Computed values

| Formula | Space group | Case | Theory | Result |
|---|---|---|---|---|
| Ti4SiC2Sb | P-6m2 | - | DFT-r2SCAN | lattice constant a 3.143 angstrom; c 12.98 angstrom; mass density 5.463 g/cc; nearest-neighbor distance averaged over all atoms 2.299 angstrom |
| AlSiS | R-3m | +1.5% biaxial strain in the (0001) plane | r2SCAN+D3(BJ) | lattice constant a 3.744 angstrom; c 32.11 angstrom; mass density 2.227 g/cc; nearest-neighbor distance averaged over all atoms 2.339 angstrom; shortest Al nearest-neighbour distance 2.351 angstrom; distance from Al to its farthest first-shell neighbor 2.419 angstrom |